DFT-r2SCAN run on (112̄0) Ni₈Be₃AlSi₄ surface [R3], spin-unpolarized finished: surface energy = 2.20 J/m²
DFT-r2SCAN run on (100) Zr₃Ta₂Ga₂Si surface [Cmcm] finished: surface energy = 2.29 J/m²
DFT-r2SCAN run on (116) LaMn₂Ge₂H surface [I4mm] finished: surface energy = 0.94 J/m²
DFT-r2SCAN run on (101̄2) Ta₄MnC₃ surface [P6₃/mmc] finished: surface energy = 2.56 J/m²
r2SCAN+rVV10 run on (010) KSiC₁₁NF₆ surface [Pm] finished: surface energy = 0.53 J/m²
DFT-r2SCAN run on (001) Li₇Nb₁₂O₂₄ surface [P1̄] finished: surface energy = 0.45 J/m²
DFT-r2SCAN run on (111) Er₄MgMn surface [F4̄3m] finished: surface energy = 0.98 J/m²
DFT-r2SCAN run on (211) HgCd₂ surface [I4/mmm] finished: surface energy = 0.49 J/m²
DFT-r2SCAN run on (001) RbPO₃ surface [P2₁/c] finished: surface energy = 0.26 J/m²
DFT-r2SCAN run on (112̄0) Al₆WO₁₂ surface [R32] finished: surface energy = 1.93 J/m²
DFT-r2SCAN run on MgAlVO4 [Imma], (110) surface finished: surface energy = 1.53 J/m²
DFT-r2SCAN run on ScCrCAs [P63mc], (21-30) surface finished: surface energy = 1.49 J/m²
DFT-r2SCAN run on (112̄) Fe₅PdSb₄ surface [Cm] finished: surface energy = 0.43 J/m²
DFT-r2SCAN run on Na3SiB3O8 [P-4], (112) surface finished: surface energy = 0.70 J/m²
DFT-r2SCAN run on Ag2TaSbO6 [R-3], (21-31) surface finished: surface energy = 1.09 J/m²
DFT-r2SCAN run on (112) GeTcO₄ surface [I4₁md] (remark: may be polar) finished: surface energy = 1.60 J/m²
r2SCAN+rVV10 run on (112̄2) TiNb₃Te₆ surface [P6₃22] finished: surface energy = 0.85 J/m²
DFT-r2SCAN run on (112̄0) U₂Ir₃Zn surface [P6₃/mmc] finished: surface energy = 1.88 J/m²
DFT-r2SCAN run on (310) Ba₄Bi₂Te surface [I4̄2d] finished: surface energy = 0.53 J/m²
r2SCAN+rVV10 run on ZrNbFe2Co2Ga2 [P-4m2], (112) surface finished: surface energy = 2.28 J/m²
DFT-r2SCAN run on (101̄1) Ba₃SiSe₅ surface [P6₃mc] finished: surface energy = 0.41 J/m²
DFT-r2SCAN run on (101̄1) BeWN₂ surface [R3m] (remark: may be polar) finished: surface energy = 2.54 J/m²
DFT-r2SCAN run on (112̄0) Mg₂Ti₃O₈ surface [R3̄m] finished: surface energy = 1.04 J/m²
DFT-r2SCAN run on (111) Nb₁₂Mn₃Sn surface [Fm3̄] finished: surface energy = 2.25 J/m²
DFT-r2SCAN run on Ba4Be3Si20 [Pm-3n], (110) surface finished: surface energy = 0.97 J/m²
DFT-r2SCAN run on (0001) ScMnSi surface [P6̄2m] finished: surface energy = 1.86 J/m²
DFT-r2SCAN run on (101̄4) TaWFe₆ surface [R3̄m] finished: surface energy = 2.58 J/m²
DFT-r2SCAN run on (112̄1) Cr₂Ru₃Al surface [P3̄m1] finished: surface energy = 2.79 J/m²
DFT-r2SCAN run on Al2O3 [Pbcn], (100) surface finished: surface energy = 1.59 J/m² [measured: Al2O3 (phase not stated): mean surface energy 0.905 J/m² (face)]
DFT-r2SCAN run on HfTa2CoB3 [Cmcm], (130) surface finished: surface energy = 2.96 J/m²
r2SCAN+rVV10 run on Zn2In2S5 [R3m], (0001) surface (remark: may be polar) finished: surface energy = 0.44 J/m²
DFT-r2SCAN run on (102) Mn₃Cu₂ surface [I4/mmm] finished: surface energy = 1.97 J/m²